intermetallic Ni2Al3 (P-3m1, No. 164), vacancy-mediated migration of molybdenum, at a Ni lattice site with a paired Ni vacancy, rich limits bounded by the pure elements or by spontaneously forming vacancies, no competing compounds included by r2SCAN (remark: this method missed its lab check; an upper bound; diffusion in real samples may be far faster) -> activation energy for diffusion including vacancy formation in the nickel-rich limit 3.70 eV, activation energy for diffusion including vacancy formation in the aluminum-rich limit 2.11 eV
TiSi (Pnma), Fe migration by the vacancy mechanism, on Ti's site, paired with a vacancy of Ti, axes b < c < a, rich limits set by the pure elements or spontaneous vacancies, ignoring other compounds by RPBE on r2SCAN geometries (remark: the same calculation in r2SCAN missed its lab check; diffusion in real samples may be far faster) -> activation energy for diffusion including vacancy formation in the titanium-rich limit 5.78 eV, activation energy for diffusion including vacancy formation in the silicon-rich limit 4.30 eV
molybdenum (Mo) (Im-3m, No. 229), vacancy-mediated migration of osmium, on the Mo sublattice, in a pair with one Mo vacancy by PBEsol on r2SCAN geometries (remark: the same calculation in r2SCAN missed its lab check on differences between solutes) -> intrinsic diffusion activation energy (equilibrium vacancies) 3.84 eV, activation energy of diffusion at a fixed vacancy concentration 0.86 eV
cobalt disilicide (CoSi2) (Fm-3m, No. 225), vacancy-mediated migration of iron, at a Co lattice site with a paired Co vacancy, rich limits bounded by the pure elements or by spontaneously forming vacancies, no competing compounds included by RPBE on r2SCAN geometries (remark: the same calculation in r2SCAN missed its lab check; an upper bound; a lower path may be missing; diffusion in real samples may be far faster) -> activation energy for diffusion including vacancy formation in the cobalt-rich limit 4.06 eV, activation energy for diffusion including vacancy formation in the silicon-rich limit 2.82 eV